compound; symmetry; system; method; remark; result
CaTi2Ga4; I4/mmm; -; DFT (PBEsol); -; bulk elastic modulus 89 GPa
Y4HfN5 (110); I4/m; 16.0 Å thin film; r2SCAN+SOC; doubtful: it includes the strain energy of another functional's geometry; specific surface energy 1.86 J/m2
NbWIrO9; P3; Cl_O defect (next to 1 Ir and 1 W), 1 out of 27; DFT (r2SCAN); -; energy of substitution 0.29 eV
TiVO4 (100); Pmma; 7.6 Å thin film; r2SCAN+rVV10; -; work function Φ 5.13 eV
TaMo3S7Te; P3m1; -; r2SCAN+rVV10; -; "a-axis lattice constant 3.256 Å; c 25.05 Å"
MgTbNi (001); Cmcm; 9.8 Å thin film; DFT (PBEsol); -; magnetic moment per atom 2.01 μB per atom
MgAu6; P4/mmm; In substituting for Au (8-fold site), 1 in 24; AM05; -; mean density of states in a window of roughly ±0.4 eV centred on E_F 0.296 states/eV per atom
Y8P3Te4Se; R-3m; La_Y defect (next to 3 P and 3 Te), 1 out of 16; vdW-DF3-opt2; -; mean density of states in a window of roughly ±0.4 eV centred on E_F 0.390 states/eV per atom